compound  case  theory  remark  result
a-GaZnO (Ga:Zn = 2:1)  Ga atom (with a share of the trapped electrons; neighbours O at 1.88, 1.92 and 1.93 Å; nearest metal Ga at 2.57 Å; 1.58 Å from the defect) at an O vacancy (charge 0; the missing O was bonded to 3 Ga; nearest metals Ga at 1.6 Å, Ga at 1.7 Å, Ga at 2.4 Å, Ga at 2.8 Å and Zn at 3.1 Å)  LAK on r²SCAN geometries  such values missed their lab check; a learned potential made the glass; includes a lasting rearrangement of the glass  C_Q (e²qQ/h) of ⁷¹Ga -14.9 MHz; quadrupole asymmetry parameter η 0.23
melt-quenched amorphous InGaZnO4 (quench rate 270 K/ps)  Ga atom (bonded to 4 O at 1.83 to 1.87 Å), defect-free, quenched sample 5  LAK on r²SCAN geometries  such values missed their lab check; a learned potential made the glass  C_Q (e²qQ/h) of ⁷¹Ga -12.6 MHz
amorphous In-Ga-Zn oxide (In:Ga:Zn = 1:2:1)  Ga atom (bonded to 4 O at 1.84 to 1.90 Å), defect-free, quenched sample 3  LAK on r²SCAN geometries  such values missed their lab check; a learned potential made the glass  C_Q (e²qQ/h) of ⁷¹Ga 18.8 MHz
amorphous In-Ga-Zn oxide (In:Ga:Zn = 2:1:1)  Ga atom (bonded to 5 O; 2.35 Å from the defect) at interstitial H (charge -1; as a hydroxyl; nearest metals Zn at 2.1 Å, Zn at 2.3 Å, Ga at 2.3 Å, In at 2.7 Å and In at 3.0 Å)  DFT-r2SCAN  such values missed their lab check; a learned potential made the glass; it may ionize in a larger cell; metals trap two of the electrons, and in HSE06 such forms are almost never as stable as charge +1; the sign means little, as η is near 1  C_Q (e²qQ/h) of ⁷¹Ga -10.5 MHz; quadrupole asymmetry parameter η 0.93
amorphous mixed oxide of indium, gallium and zinc in the atomic proportions 1:3:2  Ga atom (neighbours O at 1.81, 1.82, 1.87 and 1.91 Å; nearest metal Zn at 3.08 Å; 2.39 Å from the defect) at interstitial H (charge +1; as a hydroxyl; nearest metals Ga at 2.4 Å, Zn at 2.5 Å, Ga at 2.9 Å, In at 3.0 Å and In at 3.0 Å)  LAK on r²SCAN geometries  such values missed their lab check; a learned potential made the glass  C_Q (e²qQ/h) of ⁷¹Ga 16.0 MHz; quadrupole asymmetry parameter η 0.83
Ga2O3 (amorphous)  Ga atom (bonded to 4 O; 2.97 Å from the defect) at interstitial H (charge -1; as H on metal; nearest metals Ga at 1.6 Å, Ga at 2.8 Å, Ga at 2.9 Å, Ga at 3.0 Å and Ga at 3.2 Å)  LAK on r²SCAN geometries  such values missed their lab check; a learned potential made the glass; usually not the lowest form at this charge  C_Q (e²qQ/h) of ⁷¹Ga 22.8 MHz
amorphous mixed oxide of indium, gallium and zinc in the atomic proportions 3:2:1  Ga atom (bonded to 4 O; 3.37 Å from the defect) at an O vacancy (charge +2; the missing O was bonded to 2 In and 1 Zn; nearest metals In at 2.3 Å, In at 2.6 Å, Zn at 2.8 Å, Ga at 2.9 Å and Ga at 3.4 Å)  DFT-r2SCAN  such values missed their lab check; a learned potential made the glass; the sign means little, as η is near 1  C_Q (e²qQ/h) of ⁷¹Ga 8.3 MHz; quadrupole asymmetry parameter η 0.91
amorphous mixed oxide of indium, gallium and zinc in the atomic proportions 2:3:1  Ga atom (bonded to 4 O at 1.81 to 1.91 Å), defect-free, quenched sample 1  LAK on r²SCAN geometries  such values missed their lab check; a learned potential made the glass; the sign means little, as η is near 1  C_Q (e²qQ/h) of ⁷¹Ga 9.8 MHz